{"formula": "Sr2FeAuO6", "sg": "R-3", "case": "(11-20) surface, 11.2 Å film", "xc": "DFT (PBEsol)", "remark": "not the ground state", "net magnetic moment μ [μB per atom]": 0.35}
{"formula": "NaSO2", "sg": "#13", "case": "(001) facet, 14.4 Å film", "xc": "MACE-MPA-0 (machine-learned potential)", "surface energy [J/m²]": 0.29}
{"formula": "TiSn2TaS8", "sg": "#10", "case": "nanosheet, 3 layers", "xc": "HSE06+D3(BJ)", "density of states N(E) averaged over approximately EF ± 0.2 eV [states/eV per atom]": 0.124}
{"formula": "CaSiN2", "sg": "Pna21", "case": "S substituting for N (site 2 of 2), 1 in 16", "xc": "hybrid DFT (HSE06)", "remark": "doubtful: it includes the strain energy of another functional's geometry", "substitutional energy [eV]": 2.93}
{"formula": "6H-Ba4Ta2O9", "sg": "#176", "xc": "DFT-LDA", "remark": "doubtful: it includes the strain energy of another functional's geometry", "formation energy per atom [eV per atom]": -3.33}
{"formula": "Al2PAs", "sg": "R3", "case": "Zn substituting for Al (site 3 of 4), 1 in 16", "xc": "MS-B86bl", "remark": "doubtful: it includes the strain energy of another functional's geometry", "substitutional energy [eV]": 1.20}
{"formula": "AuCu2In", "sg": "#119", "case": "neutral v_In, 36-atom cell", "xc": "DFT (r2SCAN)", "density of states N(E) averaged over approximately EF ± 0.4 eV [states/eV per atom]": 0.287}
{"formula": "La3BiO3", "sg": "#12", "xc": "hybrid DFT (HSE06)", "a [Å]": 13.91, "b-axis lattice constant [Å]": 4.142, "c-axis length [Å]": 12.39, "interaxial angle β in the conventional cell [deg]": 118.7}
{"formula": "scandium orthotantalate", "sg": "#4", "case": "(001) facet, 5.1 Å film", "xc": "DFT (r2SCAN)", "calculated bandgap [eV]": 3.58}
{"formula": "Ca4AuAg2", "sg": "R-3m", "case": "Pt substituting for Ag, 1 in 8", "xc": "DFT (PBEsol)", "density of states N(E) averaged over approximately EF ± 0.4 eV [states/eV per atom]": 0.662}
{"formula": "anti-ReO3 tricopper nitride", "case": "Na_Cu, 1 in 24", "xc": "hybrid DFT (HSE06)", "substitutional energy [eV]": -0.01}
{"formula": "beta-gallium monotelluride", "case": "Pt_Te, 1 in 16", "xc": "r2SCAN+D3(BJ)", "a [Å]": 4.039, "c-axis length [Å]": 16.68, "average bond length at the dopant site (3 nearest neighbors) [Å]": 2.447, "atomic volume change ΔΩ/Ω0 [%]": -3.312}